Calculated properties

formula & symmetry & case & theory & remark & result \\
\hline
monoclinic CuPd4Sn & C2/m & - & PET-MAD-S 1.6 (machine-learned potential) & - & volume 15.3 Å³ per atom \\
Pd2Au6Al & C2/m & (110) surface, 5.8 Å film & HSE06 hybrid DFT & doubtful & work function 4.70 eV \\
tetragonal Al2BaGe2(101) & I4/mmm & 8.1 Å thick film & DFT-LDA & - & density of states within about 0.2 eV of the Fermi level 0.345 states/eV per atom \\
monoclinic Ca3PdZn8(100) & C2/m & 8.7 Å thick film & EV93 & - & density of states within about 0.2 eV of the Fermi level 0.498 states/eV per atom \\
orthorhombic BaF4Mg & Cmc21 & point defect Cu_Mg, substituted fraction x = 1/4 & LDA+U & - & net spin moment of the cell 1 μB; largest spin moment on one atom 0.795 μB \\
tetragonal Ba3N2NiO & P4/mmm & point defect P_O, substituted fraction x = 1/4 & r2SCAN meta-GGA & doubtful & substitution energy 4.41 eV \\
tetragonal FeRuTi6 & I4/mmm & - & N12 & doubtful: it includes the strain energy of another functional's geometry & formation energy -0.28 eV per atom \\
orthorhombic AsGeLa2Ni2 & Amm2 & - & SevenNet-0 (machine-learned potential) & - & volume 21.1 Å³ per atom \\
orthorhombic Ca2HfO4 & Pbam & - & r2SCAN meta-GGA & doubtful: two programs disagree under PBEsol & mean distance to the nearest neighbour 2.159 Å \\
tetragonal BeGe2N4Zn & I-4 & point defect Pb_Ge (site 2 of 2), substituted fraction x = 1/10 & MS-B86bl & doubtful: it includes the strain energy of another functional's geometry & substitution energy 3.26 eV \\
orthorhombic Al4AuBa2Pt & Amm2 & - & DFT (PBEsol) & - & volume 24.1 Å³ per atom \\
rhombohedral Ge5Si8Sn & R3m & - & GFN1-xTB (tight binding) & - & density of states within about 0.4 eV of the Fermi level 0.102 states/eV per atom \\